First-principles data

formula & symmetry & system & functional & remark & work function Φ [eV] \\
\hline
Ni₂Co & - & (0001) slab, around 12 Å thick, {111} surface in the parent cubic setting, substitutional Cu on the outermost Ni sites & DFT (LDA) & - & 5.32 \\
ScHCl & No. 166 & atomically thin sheet, 1 monolayer & vdW-DF-C09 & - & 3.89 \\
CuNiSr₂ & - & (101̄0) slab, approximately 7 Å thick, indexed in the ordered unit cell, with Co on the outermost Cu sites & DFT (PBEsol) & - & 2.92 \\
fluorite-type SmH₂ & - & (111) facet, t_film = 9.4 Å & DFT (PBEsol) & - & 3.08 \\
V5Pt4Ni & P4/mmm & (101) surface, 5.3 Å film & BEEF-vdW & - & 4.78 \\
WTiO₃ & No. 12 & (100) facet, t_film = 20.8 Å & SCAN+rVV10 & - & 4.19 \\
Zn₃Zr₂ & No. 43 & (100) facet, t_film = 4.6 Å & optPBE-vdW & - & 4.34 \\
MnMo₂V₆ & No. 12 & (001) facet, t_film = 12.6 Å & DFT (PBEsol) & - & 3.64 \\
Co2PtNi4 & Imm2 & (010) surface, 8.7 Å film & AM05 & - & 4.65 \\
AgAu₂ & No. 62 & (100) facet, t_film = 11.6 Å & DFT (r2SCAN) & doubtful: the k-mesh, or the interpolation on it, may be too coarse & 4.61 \\
CuPd₂Sc & No. 139 & (100) facet, t_film = 10.1 Å & DFT (PBEsol) & - & 3.97 \\
Pd2Au2Bi & - & (100) film, about 14 Å thick (on the ordered crystal's own axes) & DFT (r2SCAN) & - & 4.80 \\
Ru4RhNi & P3m1 & (11-20) surface, 4.0 Å film & DFT (PBEsol) & - & 4.57 \\
MoW₂Ta₃ & No. 10 & (100) facet, t_film = 11.2 Å & DFT (PBEsol) & - & 3.94 \\
In₅NiCo₄ & No. 123 & (110) facet, t_film = 8.7 Å & DFT (r2SCAN) & doubtful & 4.36 \\
Pd₆MnMg & No. 107 & (100) facet, t_film = 9.7 Å & hybrid DFT (HSE06) & - & 4.62 \\
CuAu₂ & No. 139 & (001) facet, t_film = 22.9 Å & DFT (PBEsol) & - & 5.07 \\
ScZr2Co & - & (100) film, about 9 Å thick (on the ordered crystal's own axes), with Ir for the outermost Co & DFT (LDA) & - & 3.89 \\
WTl₂Br₆ & No. 87 & (101) facet, t_film = 5.9 Å & DFT (PBEsol) & - & 4.61 \\
La6NiSn2 & Fm-3m & (111) surface, 17.6 Å film & hybrid DFT (HSE06) & - & 2.69 \\
Ti₂BN & No. 63 & (001) facet, t_film = 4.5 Å & DFT (PBEsol) & - & 3.53 \\
TiRu2Ni3Al4 & - & (110) film, about 8 Å thick & DFT (r2SCAN) & - & 4.65 \\
B₅P₂AsSb₂ & No. 44 & (010) facet, t_film = 5.1 Å & DFT (r2SCAN) & doubtful & 5.39 \\
WCoP₂ & No. 194 & (112̄0) facet, t_film = 6.5 Å & DFT (PBEsol) & - & 5.04 \\